BEEF-vdW on rescaled rev-vdW-DF2 geometries run on substitutional Sb impurity at a lattice site 4.6 Å beneath the (100) surface of Mo (remark: the same calculation in rev-vdW-DF2 missed its lab check on pure metals) finished: substitution energy of Sb for Mo (Sb referenced to gas-phase SbH3 minus 3/2 H2, Mo to solid Mo) = -0.22 eV